First-principles data

Compound, Case, Theory, Remark, Ligand uptake energy (negative = exothermic) [eV]
bare NiO(100), "reaction Ni* + H(Me2amd)(g) → Ni(Me2amd)* + H* (on O) (Me2amd = N,N'-dimethylacetamidinate) at a top Ni atom (originally bonded to 5 O), 1.38 nm² cell", RPBE//r2SCAN+rVV10, not checked against measurements, 0.19
bare bixbyite In2O3(111) surface, "reaction In(CF3COO)* + CF3COOH(g) → In(CF3COO)2* + H* (on O) at a top In atom (originally bonded to 5 O), 1.78 nm² cell", r2SCAN+rVV10, not checked against measurements; a state may be metastable, -1.16
β-phase ZrF4(-111), "reaction Zr(CH3)* + F* + CH4(g) → Zr(CH3)2* + HF(g) at a top Zr atom (originally bonded to 6 F), 1.80 nm² cell", HSE06-D3(BJ)//r2SCAN+rVV10, not checked against measurements, 2.65
α-AlF3(01-12) with one added AlF3 unit, "reaction Al* + NH3(g) → Al(NH3)* at the added Al atom (originally bonded to 5 F), 1.92 nm² cell", RPBE//r2SCAN+rVV10, not checked against measurements; a state may be metastable, -0.77
"fluorinated monoclinic HfO2(-111), with 18.3 F per nm²", "reaction Hf* + F* + HCOOH(g) → Hf(HCOO)* + HF(g) at a top Hf atom (originally bonded to already come out onto the surface, 6.3 Å from its site, and has 6 F), in a rebuilt form of the surface, 1.31 nm² cell", ωB97M-V//r2SCAN+rVV10, "not checked against measurements; the surface has many rebuilt forms, and lower ones may exist; the surface is metastable, as it has a lower form", -0.11
fluorinated α-Al2O3(0001) with 10.2 F/nm², "reaction Al(acac)* + F* + Hacac(g) → Al(acac)2* + HF(g) at a top Al atom (originally bonded to 3 F and 3 O), in a rebuilt form of the surface, 1.37 nm² cell", RPBE//r2SCAN+rVV10, "not checked against measurements; crowded by its periodic images; the starting site has a lower form; the surface has many rebuilt forms, and lower ones may exist", 0.67
clean (010)-oriented β-Ga2O3 slab, "reaction Ga(tfac)* + Htfac(g) → Ga(tfac)2* + H* (on O) (tfac = trifluoroacetylacetonate) at a top Ga atom (originally bonded to 3 O), 1.37 nm² cell", rev-vdW-DF2//r2SCAN+rVV10, "not checked against measurements; crowded by its periodic images; the surface is metastable, as it has a lower form", -2.44
ScF3(100) at its sixfold site, "reaction Sc* + F* + Sn(acac)2(g) → Sc(acac)* + SnF(acac)(g) at a top Sc atom (originally bonded to 6 F), 1.62 nm² cell", r2SCAN+rVV10, not checked against measurements, -1.11
β-ZrF4(100) with one extra ZrF4 unit, "reaction Zr(CH3)3* + F* + CH4(g) → Zr(CH3)4* + HF(g) at the added Zr atom (originally bonded to 6 F), 1.54 nm² cell", ωB97M-V//r2SCAN+rVV10, not checked against measurements, 2.88
amorphous HfF4, "reaction Hf(CH3)3* + F* + Al(CH3)3(g) → Hf(CH3)4* + AlF(CH3)2(g) at a top Hf atom (originally bonded to 6 F), 1.39 nm² cell", rev-vdW-DF2//r2SCAN+rVV10, not checked against measurements; one site of one small amorphous model, 1.00
fivefold site on the (01-12) surface of GaF3, "reaction Ga(OCH3)2* + F* + CH3OH(g) → Ga(OCH3)3* + HF(g) at a top Ga atom (originally bonded to 5 F), 2.01 nm² cell", RPBE//r2SCAN+rVV10, not checked against measurements; a state may be metastable, 1.07
"F-covered monoclinic ZrO2(-111), 18.0 F atoms/nm²", "reaction ZrI2* + F* + HI(g) → ZrI3* + HF(g) at a top Zr atom (originally bonded to already come out onto the surface, 6.4 Å from its site, and has 6 F), in a rebuilt form of the surface, 1.33 nm² cell", rev-vdW-DF2//r2SCAN+rVV10, "not checked against measurements; a state may be metastable; the surface has many rebuilt forms, and lower ones may exist; the surface is metastable, as it has a lower form", 0.37
clean anatase TiO2 (101) slab, "reaction Ti(hfac)2* + Hhfac(g) → Ti(hfac)3* + H* (on O) at a top Ti atom (originally bonded to 5 O), 1.55 nm² cell", rev-vdW-DF2//r2SCAN+rVV10, not checked against measurements; a state may be metastable; crowded by its periodic images; the last uptake includes an O atom's return to its site, -1.14
α-PdCl2 (110) surface, "reaction Pd(CO)* + CO(g) → Pd(CO)2* at a top Pd atom (originally bonded to 4 Cl), 1.55 nm² cell", rev-vdW-DF2//r2SCAN+rVV10, not checked against measurements; a state may be metastable, -0.59
bare Cr2O3(01-12), "reaction Cr(acac)* + Hacac(g) → Cr(acac)2* + H* (on O) at a top Cr atom (originally bonded to 5 O), 1.32 nm² cell", RPBE//r2SCAN+rVV10, not checked against measurements; a state may be metastable; crowded by its periodic images, 0.07